Formula, Case, Functional, Remark, Thermodynamic transition level ε(0/-1) relative to the valence band maximum of amorphous SiO2 [eV], "E_c − E(0/-1), amorphous SiO2 [eV]"
N_Si defect near the polar-face SiO2/4H-SiC interface, "interface 2: SiO2 on C-face 4H-SiC(000-1), depth in SiC: 0.6 Å, nearest neighbors of site: 4 C", HSE06, one site in one model; includes a wider rearrangement of the stack; this method missed its lab check, 4.91, 2.56